DFT results

formula	space group	system	functional	G [GPa]	modulus of elasticity [GPa]
CaAu3Ge	P4/nmm	-	r2SCAN	20	56
BaGdTh2As4	R-3m	-	r²SCAN+rVV10	46	114
Y2NiAl4Ge2	I4/mmm	-	r2SCAN	67	163
Li3Y5W2B20	Cmmm	-	r2SCAN	146	341
LuNiBe2Si	I4mm	-	r2SCAN	62.6	160
Be3B8	P-43m	no spin	PBE	171	406
L21 Fe2VSi	-	-	r2SCAN	131.3	326
MoAl5	P6_322	-	PBE	95.1	226
β-sodium aluminum dioxide	-	-	r2SCAN	46.6	119
NdTcB2O8	P-1	-	r²SCAN+rVV10	20	48
LiBO2	Pna21	-	r2SCAN	123.3	298
KMn5O10	P21/c	-	r²SCAN+U	21.5	54
MnGaIr2O5F3	Pmn2_1	-	r2SCAN	67	177
LuCoBeSi	Cmc2_1	-	r2SCAN	50	132
MgTiV2N4	P-3m1	-	r2SCAN	184	451
SrMn2P2	I4/mmm	-	r²SCAN+rVV10	32	81
CsInBiSb	Pc	-	r²SCAN+rVV10	7.8	20.7
Pt2Sn3Sb3	R-3	-	r2SCAN	40	104
B2 MnZn	-	-	r2SCAN	37	99
copper monobromide-IV	-	-	r²SCAN+rVV10	11	28
VFeSb	F-43m	no spin	r²SCAN+rVV10	70	187
Na2Mn3C9Cl8	P-3m1	-	r²SCAN+rVV10	29	74
FeO(OH)	Pca21	-	r²SCAN+U	95	240
K2VO2(AsO4)	Pmc21	-	r2SCAN	14.9	39